Relaxed structures from a DFT study of SiF4 adsorbed on GaN(0001), with NH2 on three in four of the top Ga atoms and NH3 on the rest

They can include metastable forms and reference structures, such as a clean host or a free molecule. Learned potentials proposed many of the starting structures, and made any amorphous part.

A slab (F4Ga48H36N60Si), relaxed in r2SCAN+rVV10 with the first 57 atoms held:
149
Lattice="11.0056 0 0 -5.5028 9.5311 0 0 0 29" pbc="T T F"
H 1.828 0.011 5
H -0.904 1.588 5
H 1.828 3.165 5
H 7.331 3.188 5
H 4.598 4.766 5
H 7.33 6.342 5
H 1.827 6.365 5
H -0.904 7.942 5
H 1.828 9.52 5
N 7.339 0.003 6.02
N 4.586 1.588 5.954
N 10.085 1.588 6.02
N 1.836 3.18 6.02
N 7.339 3.174 6.02
N -0.917 4.766 5.954
N 4.582 4.766 6.02
N -3.667 6.357 6.02
N 1.836 6.351 6.02
N -0.921 7.942 6.02
N 4.586 7.943 5.954
N -3.667 9.528 6.02
Ga 3.708 0.068 6.603
Ga 0.917 1.588 6.64
Ga 6.341 1.589 6.604
Ga 3.708 3.109 6.603
Ga -1.795 3.245 6.604
Ga 0.839 4.766 6.603
Ga 6.42 4.766 6.64
Ga -1.795 6.286 6.603
Ga 3.708 6.422 6.603
Ga 0.917 7.943 6.64
Ga 6.342 7.943 6.603
Ga 3.708 9.463 6.604
N 3.668 0 8.56
N 9.171 0 8.56
N 0.917 1.589 8.56
N 6.42 1.589 8.56
N -1.834 3.177 8.56
N 3.668 3.177 8.56
N 0.917 4.766 8.56
N 6.42 4.766 8.56
N -1.834 6.354 8.56
N 3.668 6.354 8.56
N -4.586 7.943 8.56
N 0.917 7.943 8.56
Ga 1.834 0 9.198
Ga 7.337 0 9.198
Ga -0.917 1.589 9.198
Ga 4.586 1.589 9.198
Ga 1.834 3.177 9.198
Ga 7.337 3.177 9.198
Ga -0.917 4.766 9.198
Ga 4.586 4.766 9.198
Ga -3.668 6.354 9.198
Ga 1.834 6.354 9.198
Ga -0.917 7.943 9.198
Ga 4.586 7.943 9.198
N 1.836 0.003 11.144
N -0.912 1.586 11.137
N 4.586 1.587 11.145
N 1.83 3.172 11.136
N 7.337 3.184 11.137
N -0.919 4.766 11.147
N 4.592 4.765 11.136
N 1.832 6.36 11.137
N 7.334 6.354 11.145
N -0.916 7.94 11.145
N 4.588 7.944 11.146
N 1.829 9.529 11.137
Ga 9.165 0.005 11.78
Ga 0.917 1.588 11.804
Ga 6.427 1.593 11.78
Ga 3.665 3.182 11.776
Ga 9.171 3.169 11.783
Ga 0.922 4.767 11.778
Ga 6.421 4.766 11.804
Ga 3.667 6.349 11.775
Ga -1.839 6.356 11.793
Ga -4.581 7.947 11.791
Ga 0.916 7.944 11.802
Ga -1.833 9.526 11.792
N 9.157 0.005 13.721
N 0.917 1.586 13.743
N 6.431 1.601 13.72
N 3.663 3.185 13.713
N 9.175 3.161 13.724
N 0.927 4.768 13.717
N 6.422 4.768 13.743
N -1.844 6.35 13.748
N 3.666 6.346 13.714
N 0.915 7.945 13.741
N -4.583 7.954 13.745
N -1.825 9.524 13.746
Ga 4.592 1.603 14.286
Ga -0.908 4.753 14.29
Ga 4.572 7.942 14.282
Ga 1.844 0.014 14.405
Ga 7.324 0.004 14.395
Ga 10.094 1.575 14.399
Ga 1.833 3.179 14.392
Ga 7.345 3.188 14.398
Ga 4.585 4.762 14.394
Ga 1.84 6.359 14.386
Ga 7.319 6.356 14.407
Ga -0.909 7.928 14.406
N 7.171 0.076 16.303
N 1.986 0.16 16.308
N 10.103 1.405 16.313
N 4.642 1.698 16.276
N 1.732 3.191 16.304
N 7.474 3.273 16.312
N -0.869 4.643 16.283
N 4.606 4.663 16.304
N 1.869 6.392 16.31
N 7.114 6.401 16.309
N -0.852 7.725 16.31
N 4.46 7.938 16.274
H 4.684 2.703 16.537
H 0.955 6.793 16.549
H 3.572 7.479 16.54
H 5.484 1.186 16.588
H 3.784 1.283 16.649
H 1.833 2.212 16.583
H -0.027 4.098 16.551
H -1.739 4.169 16.582
H 5.392 5.246 16.602
H 1.786 5.428 16.623
H 4.487 8.925 16.585
H 8.032 0.423 16.716
H -0.073 1.859 16.684
H 9.342 1.951 16.708
H 7.367 2.339 16.699
H 2.555 3.631 16.707
H 6.666 3.77 16.678
H 3.801 5.146 16.695
H -0.801 5.584 16.676
H -3.66 7.299 16.715
H 5.242 7.398 16.652
H -1.747 7.453 16.697
H 1.587 8.669 16.681
H -2.851 9.039 16.704
H 1.119 0.082 16.828
H 7.601 5.682 16.831
H -0.506 8.516 16.842
F 3.582 6.374 18.93
F 1.186 5.408 19.018
F 1.549 7.958 18.991
Si 2.123 6.581 19.45
F 2.179 6.589 21.013

A slab (F4Ga48H36N60Si), relaxed in r2SCAN+rVV10 with the first 57 atoms held:
149
Lattice="11.0056 0 0 -5.5028 9.5311 0 0 0 29" pbc="T T F"
H 1.828 0.011 5
H -0.904 1.588 5
H 1.828 3.165 5
H 7.331 3.188 5
H 4.598 4.766 5
H 7.33 6.342 5
H 1.827 6.365 5
H -0.904 7.942 5
H 1.828 9.52 5
N 7.339 0.003 6.02
N 4.586 1.588 5.954
N 10.085 1.588 6.02
N 1.836 3.18 6.02
N 7.339 3.174 6.02
N -0.917 4.766 5.954
N 4.582 4.766 6.02
N -3.667 6.357 6.02
N 1.836 6.351 6.02
N -0.921 7.942 6.02
N 4.586 7.943 5.954
N -3.667 9.528 6.02
Ga 3.708 0.068 6.603
Ga 0.917 1.588 6.64
Ga 6.341 1.589 6.604
Ga 3.708 3.109 6.603
Ga -1.795 3.245 6.604
Ga 0.839 4.766 6.603
Ga 6.42 4.766 6.64
Ga -1.795 6.286 6.603
Ga 3.708 6.422 6.603
Ga 0.917 7.943 6.64
Ga 6.342 7.943 6.603
Ga 3.708 9.463 6.604
N 3.668 0 8.56
N 9.171 0 8.56
N 0.917 1.589 8.56
N 6.42 1.589 8.56
N -1.834 3.177 8.56
N 3.668 3.177 8.56
N 0.917 4.766 8.56
N 6.42 4.766 8.56
N -1.834 6.354 8.56
N 3.668 6.354 8.56
N -4.586 7.943 8.56
N 0.917 7.943 8.56
Ga 1.834 0 9.198
Ga 7.337 0 9.198
Ga -0.917 1.589 9.198
Ga 4.586 1.589 9.198
Ga 1.834 3.177 9.198
Ga 7.337 3.177 9.198
Ga -0.917 4.766 9.198
Ga 4.586 4.766 9.198
Ga -3.668 6.354 9.198
Ga 1.834 6.354 9.198
Ga -0.917 7.943 9.198
Ga 4.586 7.943 9.198
N 1.836 0.003 11.144
N -0.912 1.586 11.138
N 4.586 1.587 11.146
N 1.83 3.173 11.136
N 7.337 3.183 11.137
N -0.919 4.767 11.146
N 4.592 4.765 11.136
N 1.832 6.36 11.137
N 7.334 6.354 11.144
N -0.915 7.94 11.144
N 4.587 7.944 11.146
N 1.829 9.528 11.137
Ga 9.164 0.004 11.78
Ga 0.917 1.588 11.802
Ga 6.427 1.593 11.781
Ga 3.664 3.182 11.777
Ga 9.171 3.17 11.782
Ga 0.923 4.767 11.778
Ga 6.421 4.766 11.804
Ga 3.667 6.348 11.777
Ga -1.84 6.356 11.792
Ga -4.582 7.946 11.791
Ga 0.916 7.943 11.803
Ga -1.832 9.526 11.79
N 9.155 0.004 13.723
N 0.918 1.586 13.741
N 6.432 1.601 13.721
N 3.662 3.186 13.715
N 9.175 3.162 13.723
N 0.927 4.767 13.717
N 6.422 4.767 13.743
N 3.665 6.345 13.715
N -1.845 6.35 13.745
N 0.915 7.943 13.742
N -4.584 7.954 13.744
N -1.824 9.524 13.743
Ga 4.592 1.603 14.286
Ga -0.909 4.754 14.289
Ga 4.572 7.941 14.285
Ga 1.846 0.014 14.402
Ga 7.321 0.003 14.398
Ga 10.093 1.572 14.39
Ga 1.831 3.179 14.394
Ga 7.346 3.188 14.399
Ga 4.585 4.763 14.394
Ga 1.838 6.356 14.393
Ga 7.319 6.356 14.405
Ga -0.91 7.928 14.404
N 7.172 0.081 16.307
N 1.99 0.172 16.298
N 10.097 1.465 16.316
N 4.644 1.699 16.276
N 1.729 3.192 16.308
N 7.48 3.276 16.313
N -0.853 4.68 16.281
N 4.619 4.671 16.306
N 1.906 6.439 16.305
N 7.117 6.413 16.307
N -0.849 7.732 16.307
N 4.461 7.948 16.279
H 4.693 2.703 16.538
H 3.568 7.484 16.541
H 5.483 1.181 16.587
H 3.785 1.287 16.647
H -0.075 1.961 16.629
H 9.339 2.066 16.636
H 1.853 2.215 16.587
H -0.008 4.141 16.552
H -1.714 4.214 16.608
H 5.41 5.257 16.588
H -0.779 5.635 16.643
H 1.007 6.835 16.589
H 4.481 8.929 16.594
H 8.017 0.48 16.707
H 7.349 2.348 16.709
H 2.543 3.651 16.707
H 6.686 3.795 16.679
H 3.819 5.158 16.701
H 1.885 5.506 16.706
H -3.666 7.321 16.695
H 5.249 7.415 16.656
H -1.747 7.496 16.709
H 1.658 8.67 16.69
H -2.854 9.058 16.715
H 1.13 0.132 16.833
H 7.625 5.712 16.835
H -0.471 8.521 16.821
F 8.895 0.292 18.992
F 0.435 0.603 19.034
F -1.109 2.668 19.037
Si 10.069 1.188 19.501
F 10.05 1.172 21.063
